Calculated properties

At the r2SCAN+rVV10 level, CaBiO2Cl [R-3m] shows a computed excess of a free layer's least direct gap over its band gap of 0.14 eV, a depth of a free layer's highest filled level below the vacuum's of 6.76 eV, a step in the vacuum level across a free layer of 4.32 eV, a computed excess of a free layer's band gap over the crystal's of 0.71 eV and a net moment of a free layer of 0 μB per nm².
According to r2SCAN+D4, YTeBr [Pmmn] has a computed excess of a free layer's least direct gap over its band gap of 0.19 eV, a depth of a free layer's highest filled level below the vacuum's of 5.76 eV, a step in the vacuum level across a free layer of 0.00 eV, a computed excess of a free layer's band gap over the crystal's of 0.10 eV and a net moment of a free layer of 0 μB per nm².
At the r2SCAN+rVV10 level, Lu₂SiI₂ [R-3m] shows a computed excess of a free layer's least direct gap over its band gap of 0.51 eV, a depth of a free layer's highest filled level below the vacuum's of 4.61 eV, a step in the vacuum level across a free layer of 0.00 eV, a computed excess of a free layer's band gap over the crystal's of 0.05 eV and a net moment of a free layer of 0 μB per nm².
At the r2SCAN+rVV10 level, Tl₂CdO₂Cl₄ [C2/m] shows a computed excess of a free layer's least direct gap over its band gap of 0.34 eV, a depth of a free layer's highest filled level below the vacuum's of 7.83 eV, a step in the vacuum level across a free layer of 0.00 eV, a computed excess of a free layer's band gap over the crystal's of 0.34 eV and a net moment of a free layer of 0 μB per nm².
According to r²SCAN, PdPBr [Cmcm] has a computed excess of a free layer's least direct gap over its band gap of 0.00 eV, a depth of a free layer's highest filled level below the vacuum's of 6.15 eV, a step in the vacuum level across a free layer of 0.00 eV, a computed excess of a free layer's band gap over the crystal's of 0.11 eV and a net moment of a free layer of 0 μB per nm².
According to r2SCAN+D4, Ge₃Si₂Te₅ [Cm] has a computed excess of a free layer's least direct gap over its band gap of 0.09 eV, a depth of a free layer's highest filled level below the vacuum's of 5.58 eV, a step in the vacuum level across a free layer of 0.18 eV, a computed excess of a free layer's band gap over the crystal's of 1.72 eV and a net moment of a free layer of 0 μB per nm².
At the r2SCAN+rVV10 level, Si(BO3)Cl [Cc] (orbitals: B Cl O Si) shows a computed excess of a free layer's least direct gap over its band gap of 0.04 eV, a depth of a free layer's highest filled level below the vacuum's of 8.47 eV, a step in the vacuum level across a free layer of 0.00 eV, a computed excess of a free layer's band gap over the crystal's of 0.34 eV and a net moment of a free layer of 0 μB per nm².
According to vdW-DF-cx, HfSnO₃ [R-3] has a computed excess of a free layer's least direct gap over its band gap of 0.35 eV, a depth of a free layer's highest filled level below the vacuum's of 5.61 eV, a step in the vacuum level across a free layer of 0.00 eV, a computed excess of a free layer's band gap over the crystal's of 1.20 eV and a net moment of a free layer of 0 μB per nm².